Calculated properties

With DFT-PBE, we obtain for monoclinic magnesium cadmium zinc oxide MgCd3Zn2O6 (space group Cm) (biaxial ε_∥ = +0.8%, (001) plane) a unit-cell edge length a of 18.52 angstrom, a b-axis length of 3.469 angstrom, a c-axis lattice parameter of 5.388 angstrom, a ρ of 5.644 g/cc, a nearest-neighbor distance averaged over all atoms of 2.069 angstrom and a shortest Zn–X distance (X in the first shell) of 1.977 angstrom.
With DFT-PBE, we obtain for orthorhombic tungsten molybdenum oxide W2MoO9 (space group Cmmm) (biaxial ε_∥ = +2%, (010) plane) a maximum distance from W to its first-shell neighbors of 1.953 angstrom and a lattice strain perpendicular to the (010) planes of -0.628 %.